Simulation summary

* KLiPbCl₆ in #149: r2SCAN+rVV10 energy above hull 36 meV/atom, cohesive energy 3.00 eV/atom, density 3.07 g/cm³, formation energy with spin-orbit coupling -1.478 eV/atom